Computed values

- Nb6GaSn (Pm-3, no. 200): AM05 formation energy from the elements -0.20 eV/atom
- rhombohedral CoLa2MnO6: DFT (r2SCAN) formation energy from the elements -2.81 eV/atom
- C20H12Cl2N4O4 (Cc, no. 9): SevenNet-l3i5+D3(BJ) (machine-learned potential) formation energy from the elements -0.19 eV/atom
- Ga4Al2PSb5 (P3m1, no. 156): DFT (LDA) (remark: doubtful: it includes the strain energy of another functional's geometry) formation energy from the elements -0.15 eV/atom
- Au2SiTe3 (Cm, no. 8): SevenNet-0 (machine-learned potential) formation energy from the elements -0.08 eV/atom
- Mg3S2Te (Immm): r²SCAN-L formation energy from the elements -1.31 eV/atom
- Zr3RuZn2 (I4/mmm, no. 139), I4/mmm order with 67% unlike pairs: MACE-MPA-0 (machine-learned potential) formation energy from the elements -0.35 eV/atom
- Sc2BiSb (P-6m2, no. 187): hybrid DFT (HSE06) (remark: doubtful: it includes the strain energy of another functional's geometry) formation energy from the elements -1.00 eV/atom
- Zr5Ga6 (Cmmm): PET-MAD-S 1.6 (machine-learned potential) formation energy from the elements -0.69 eV/atom
- WV2O6 (C2, no. 5), spins ferromagnetic: hybrid DFT (HSE06) (remark: doubtful: it includes the strain energy of another functional's geometry) formation energy from the elements -2.29 eV/atom
- HfPdSb (P-62m, no. 189): hybrid DFT (HSE06) (remark: doubtful: it includes the strain energy of another functional's geometry) formation energy from the elements -0.73 eV/atom
- Ti2FeIr2PdAl2 (P-4m2, no. 115): hybrid DFT (HSE06) formation energy from the elements -0.91 eV/atom
- VRu3 (Pm-3m, no. 221): PET-OMat-S (machine-learned potential) formation energy from the elements -0.07 eV/atom
- SrZrSe3 (Pnma, no. 62): DFT (r2SCAN) formation energy from the elements -1.89 eV/atom
- Ca2SbH (P4/nmm, no. 129): PET-OMat-S (machine-learned potential) formation energy from the elements -0.88 eV/atom
- Ga3B3As4Sb2 (P3m1, no. 156): PET-MAD-S 1.6 (machine-learned potential) formation energy from the elements 0.05 eV/atom
- C4Cl4S3 (P-1, no. 2): PBEsol+D3(BJ) formation energy from the elements -0.04 eV/atom
- SnPtSSe3 (Pm, no. 6): LAK (remark: doubtful: it includes the strain energy of another functional's geometry) formation energy from the elements -0.39 eV/atom
- ZnHg5S2Te4 (P3m1): vdW-DF3-opt1 (remark: doubtful: it includes the strain energy of another functional's geometry) formation energy from the elements -0.14 eV/atom
- Mn2AlSi (I4/mmm, no. 139), spins ferromagnetic: DFT (r2SCAN) formation energy from the elements -0.30 eV/atom
- CsYMnCl6 (P-31c, no. 163): BLYP (remark: doubtful: it includes the strain energy of another functional's geometry) formation energy from the elements -2.12 eV/atom
- BaSb4O6 (P4/mmm, no. 123): r²SCAN+rVV10 (remark: doubtful: it includes the strain energy of another functional's geometry) formation energy from the elements -1.45 eV/atom
- HfMoS2Te2 (P3m1): DFT (LDA) (remark: doubtful: it includes the strain energy of another functional's geometry) formation energy from the elements -0.78 eV/atom
- LiAlZr2O6 (Pmm2, no. 25): SevenNet-l3i5 (machine-learned potential) formation energy from the elements -2.76 eV/atom